First-principles data

Within HSE06@PBE, the (0001) surface of Lu2S3 in R-3c (6.0 Å film) is found to have an electron affinity χ of 2.62 eV. Within PET-OMat-S (machine-learned potential), the (001) surface of tetragonal Zr2N in #136 (6.5 Å film) is found to have a specific surface energy of 2.01 J m-2. The (100) surface of YMnAl in P4/nmm (4.2 Å film) was studied in PBEsol (remark: doubtful), where its calculated Eg equals 0.00 eV. Neutral antisite Ge on the Sn sublattice (next to 1 Ge and 3 Sn) in rhombohedral Sn2GeSi in #160 (28-atom cell, from the pure elements) was studied in PBE, where its ΔEf equals -0.22 eV. hexagonal WTiSi2 in #187 was studied in PBEsol, where its density of states within about 0.4 eV of the Fermi energy equals 0.487 states/eV per atom. Neutral antisite Pd on the Ge sublattice (next to 6 Ni and 2 Si) in monoclinic PdNi7Ge4Si4 in #6 (32-atom cell) was studied in vdW-DF2, where its density of states within about 0.4 eV of the Fermi energy equals 0.333 states/eV per atom. Within PBEsol, the (11-20) surface of hexagonal TiNbN2 in #187 (7.3 Å film) is found to have a specific surface energy of 2.87 J m-2. rhombohedral InGaSeTe in #160 was studied in LDA, where its calculated Eg equals 0.35 eV. Neutral antisite Ga on the Al sublattice (site 2 of 2) in monoclinic Ga2AlAs3 in #6 (24-atom cell, from the pure elements) was studied in PBE, where its ΔEf equals 0.28 eV. Within PBE+D3(BJ), rhombohedral BiSbSeTe2 in #160 is found to have an a-axis lattice constant of 4.244 Å, a c of 29.50 Å, a volumetric mass density of 7.196 g cm⁻³, a nearest-neighbor distance averaged over all atoms of 3.018 Å and an average layer-to-layer distance of 9.835 Å. The (110) surface of gallium(III) phosphide (5.8 Å film) was studied in PBE+D3, where its electron affinity χ equals 4.99 eV. As measured, it has an electron affinity of 3.45 eV (single crystal, (110) face, cleaved surface, approximate preliminary value, photoemission). Within PBE, the (11-20) surface of hexagonal cadmium(II) selenide in #194 (10.2 Å film) is found to have an electron affinity χ of 4.83 eV. Experimentally, CdSe (P63mc) has an electron affinity of 4.95 eV (approximate value).